Simulation summary

Q: What does r2SCAN+U give for triclinic CuMg2WO6 (P1, No. 1)?
A: The avg. Bader vol. (Cu) is 10.9 Å^3, the avg. Bader vol. (Mg) is 4.7 Å^3, the avg. Bader vol. (W) is 8.7 Å^3 and the avg. Bader vol. (O) is 13.4 Å^3.

Task: estimate the r2SCAN+rVV10 result for monoclinic Cs3InO3 (P2_1/c, No. 14).
Answer: avg. Bader vol. (Cs) 33.7 Å^3, avg. Bader vol. (In) 16.0 Å^3 and avg. Bader vol. (O) 18.2 Å^3

Task: estimate the r2SCAN meta-GGA result for monoclinic Ag2Ir3O8 (C2/m, No. 12).
Answer: avg. Bader vol. (Ag) 18.7 Å^3, avg. Bader vol. (Ir) 12.3 Å^3 and avg. Bader vol. (O) 12.0 Å^3

Q: What does r2SCAN+rVV10 give for monoclinic PdSnS4 (P2/m, No. 10)?
A: The avg. Bader vol. (Pd) is 14.1 Å^3, the avg. Bader vol. (Sn) is 14.4 Å^3 and the avg. Bader vol. (S) is 23.8 Å^3.

Task: estimate the r2SCAN meta-GGA result for Sr2Pd4SnAs3 (P-4m2).
Answer: avg. Bader vol. (Sr) 18.5 Å^3, avg. Bader vol. (Pd) 20.8 Å^3, avg. Bader vol. (Sn) 21.8 Å^3 and avg. Bader vol. (As) 21.7 Å^3

Task: estimate the r2SCAN meta-GGA result for monoclinic Ni8ZnSi2 (C2/m, No. 12).
Answer: avg. Bader vol. (Ni) 10.9 Å^3, avg. Bader vol. (Zn) 10.9 Å^3 and avg. Bader vol. (Si) 10.1 Å^3

Q: What does r2SCAN+rVV10 give for cubic Cs2RbIrCl6 (Fm-3m, No. 225)?
A: The avg. Bader vol. (Cs) is 40.2 Å^3, the avg. Bader vol. (Rb) is 24.5 Å^3, the avg. Bader vol. (Ir) is 14.7 Å^3 and the avg. Bader vol. (Cl) is 31.5 Å^3.

Task: estimate the r2SCAN meta-GGA result for B82-Zr2Al.
Answer: avg. Bader vol. (Zr) 18.9 Å^3 and avg. Bader vol. (Al) 23.9 Å^3

Q: What does r2SCAN+rVV10 give for RbTl2Sn2I7 (Imm2)?
A: The avg. Bader vol. (Rb) is 31.8 Å^3, the avg. Bader vol. (Tl) is 33.8 Å^3, the avg. Bader vol. (Sn) is 25.6 Å^3 and the avg. Bader vol. (I) is 51.3 Å^3.

Task: estimate the r2SCAN meta-GGA result for tetragonal terbium tetraboride (TbB4) (P4/mbm, No. 127).
Answer: avg. Bader vol. (Tb) 15.2 Å^3 and avg. Bader vol. (B) 8.9 Å^3

Q: What does r2SCAN meta-GGA give for monoclinic Na2Ag2NpS4 (C2/m, No. 12)?
A: The avg. Bader vol. (Na) is 10.2 Å^3, the avg. Bader vol. (Ag) is 20.3 Å^3, the avg. Bader vol. (Np) is 18.9 Å^3 and the avg. Bader vol. (S) is 30.1 Å^3.

Task: estimate the r2SCAN+rVV10 result for La6BiS4 (Cmcm).
Answer: avg. Bader vol. (La) 25.5 Å^3, avg. Bader vol. (Bi) 45.5 Å^3 and avg. Bader vol. (S) 27.9 Å^3

Task: estimate the r2SCAN meta-GGA result for orthorhombic NaCdAsO4 (Pnma, No. 62).
Answer: avg. Bader vol. (Na) 8.4 Å^3, avg. Bader vol. (Cd) 15.3 Å^3, avg. Bader vol. (As) 7.9 Å^3 and avg. Bader vol. (O) 16.0 Å^3

Task: estimate the r2SCAN+rVV10 result for orthorhombic K2Na(CO3)(HCO3)·2H2O (Pnma, No. 62).
Answer: avg. Bader vol. (K) 19.1 Å^3, avg. Bader vol. (Na) 8.6 Å^3, avg. Bader vol. (H) 1.6 Å^3, avg. Bader vol. (C) 3.7 Å^3 and avg. Bader vol. (O) 17.4 Å^3

Q: What does r2SCAN meta-GGA give for orthorhombic Sr2Cu3Si5 (Ibam, No. 72)?
A: The avg. Bader vol. (Sr) is 17.0 Å^3, the avg. Bader vol. (Cu) is 15.5 Å^3 and the avg. Bader vol. (Si) is 18.7 Å^3.

Task: estimate the r2SCAN+rVV10 result for KLiGaI3 (P21/m).
Answer: avg. Bader vol. (K) 22.8 Å^3, avg. Bader vol. (Li) 4.1 Å^3, avg. Bader vol. (Ga) 25.0 Å^3 and avg. Bader vol. (I) 54.3 Å^3